Calculated properties

(101) surface of α-cristobalite SiO2 with 4.9 Q³ silanols/nm², band of the N-H stretch of hydrogen-bonded NH2 bonded to Mo (one mode per cell) at the reacting site after the step O-MoOCl3* + NH3 → O-MoOCl2(NH2)* + HCl (earlier: MoOCl4 binds at O-H and loses Cl as HCl), A_cell = 1.6 nm² / r²SCAN+rVV10 (remark: such values missed their lab check in r2SCAN+rVV10; the product may have lower forms; rough for a hydrogen-bonded group) / anharmonicity-corrected wavenumber (Morse model): 3082 cm-1